First-principles data

* tetragonal Ta2Si [I4/mcm], Be replacing Si, 1/8 substitution: MS-B86bl DOS within ~0.4 eV of E_F 0.556 states/eV per atom
* Pt5SSe5Te4 [P3m1]: rev-vdW-DF2 DOS within ~0.4 eV of E_F 0.340 states/eV per atom
* Nb3MoN4 [P-6m2], neutral Mo vacancy, 32-atom cell: TM DOS within ~0.4 eV of E_F 0.307 states/eV per atom
* tetragonal Ta2Se [P4/nmm], Zn replacing Ta (14-fold site), 1/16 substitution: HSE06+D3(BJ) DOS within ~0.4 eV of E_F 0.355 states/eV per atom
* MgLaCu2Al [I-4m2]: HSE06 DOS within ~0.4 eV of E_F 0.629 states/eV per atom
* Mg2Sc3MnS8 [R-3m]: PBEsol DOS within ~0.4 eV of E_F 0.158 states/eV per atom, spin polarisation near the Fermi level 79.43 %, largest atomic spin magnetic moment 3.611 Bohr magnetons
* trigonal ZrTi5C6 [P-3m1]: HSE06 DOS within ~0.4 eV of E_F 0.104 states/eV per atom
* cubic HfAg3S4 [P-43m], Zr replacing Hf, 1/4 substitution: HISS DOS within ~0.4 eV of E_F 0.592 states/eV per atom
* La4PdAg3 [Pmm2], neutral Ag vacancy (site 1 of 3), 32-atom cell: HISS DOS within ~0.4 eV of E_F 0.776 states/eV per atom
* rhombohedral Sc4IrNiCu2 [R-3m]: BEEF-vdW DOS within ~0.4 eV of E_F 0.706 states/eV per atom
* rutile VO2 [P42/mnm], P substituting for V, 1 in 8: PBEsol DOS within ~0.4 eV of E_F 0.439 states/eV per atom, spin polarisation near the Fermi level 70.91 %, total spin magnetic moment of the cell 7.99 Bohr magnetons, largest atomic spin magnetic moment 0.993 Bohr magnetons
* hexagonal ZrPdSn [P63/mmc], neutral vacant Pd site, 36 atoms per supercell: BEEF-vdW DOS within ~0.4 eV of E_F 0.645 states/eV per atom
* tetragonal YPt2Cu2 [I4/mmm]: mBEEF DOS within ~0.4 eV of E_F 0.338 states/eV per atom
* trigonal In2Te [P-3m1]: LDA (VWN) (remark: doubtful) DOS within ~0.4 eV of E_F 0.282 states/eV per atom
* monoclinic MgPt5Ag2 [C2/m]: BLYP DOS within ~0.4 eV of E_F 0.645 states/eV per atom
* tetragonal Sr2Zn3InAl4 [P-4m2], neutral vacant Al site (site 1 of 3), 30 atoms per supercell: WC DOS within ~0.4 eV of E_F 0.382 states/eV per atom
* tetragonal MgRhZn [I4mm], Li replacing Mg, 1/9 substitution: HSE06 DOS within ~0.4 eV of E_F 0.212 states/eV per atom
* monoclinic W3Mo [C2/m]: LDA DOS within ~0.4 eV of E_F 0.536 states/eV per atom
* rock-salt TaC [Fm-3m], Si substituting for C, 1 in 27: r2SCAN DOS within ~0.4 eV of E_F 0.301 states/eV per atom
* rhombohedral HfWTi3C5 [R3m]: PBEsol DOS within ~0.4 eV of E_F 0.253 states/eV per atom
* In3AlN3P [P3m1], C substituting for N (next to 1 Al), 1 in 12: r2SCAN+D4 DOS within ~0.4 eV of E_F 0.068 states/eV per atom
* orthorhombic Ti5In3 [Cmmm], Sn replacing In (next to 4 In and 8 Ti), 1/12 substitution: PBEsol DOS within ~0.4 eV of E_F 1.224 states/eV per atom
* trigonal ZrTi3C2S2 [P3m1], neutral vacant C site (next to 6 Ti), 32 atoms per supercell: HSE06 DOS within ~0.4 eV of E_F 0.348 states/eV per atom
* rhombohedral Mg5Al9 [R-3m], Zn replacing Al (site 1 of 3), 1/36 substitution: SG4 DOS within ~0.4 eV of E_F 0.415 states/eV per atom
* triclinic Ru2RhCo3Al6 [P1], Mn replacing Co (site 1 of 3), 1/9 substitution: PBEsol DOS within ~0.4 eV of E_F 0.399 states/eV per atom, spin polarisation near the Fermi level -10.08 %, total spin magnetic moment of the cell 3.317 Bohr magnetons, largest atomic spin magnetic moment 2.779 Bohr magnetons
* tetragonal TaRu2Pt [P4/mmm], neutral Ta-on-Pt antisite defect, 32 atoms per supercell: r2SCAN+SOC DOS within ~0.4 eV of E_F 0.707 states/eV per atom
* monoclinic Ta4WTe10 [Cm], neutral vacant Te site (site 10 of 10), 45 atoms per supercell: r2SCAN+rVV10 DOS within ~0.4 eV of E_F 0.669 states/eV per atom
* rhombohedral CuAl3 [R-3m], Sn replacing Al (site 1 of 4), 1/24 substitution: r2SCAN+SOC DOS within ~0.4 eV of E_F 0.364 states/eV per atom
* tetragonal MoIr2 [I41/amd]: rev-vdW-DF2 DOS within ~0.4 eV of E_F 0.740 states/eV per atom
* tetragonal FeCo3Al2 [P4/mmm]: HSEsol DOS within ~0.4 eV of E_F 0.167 states/eV per atom, spin polarisation near the Fermi level 32.21 %, largest atomic spin magnetic moment 3.228 Bohr magnetons
* cubic MgPt6Pd [Fm-3m], neutral Pd-on-Mg antisite defect, 32 atoms per supercell: r2SCAN+SOC DOS within ~0.4 eV of E_F 1.038 states/eV per atom
* tetragonal Ca2MgCu4 [I4/mcm], Cd replacing Mg, 1/4 substitution: LDA DOS within ~0.4 eV of E_F 0.472 states/eV per atom